According to r²SCAN+rVV10, Rb2CdGeTe4 [I-42m] has a field gradient Vzz (Rb) of 4.73 ×10²¹ V/m², a field gradient's asymmetry (Rb) of 0.46, a quadrupole coupling size (Rb) of 15.3 MHz, a highest NQR line (Rb) of 7.91 MHz, a field gradient Vzz (Cd) of -3.88 ×10²¹ V/m² and a field gradient's asymmetry (Cd) of 0.00.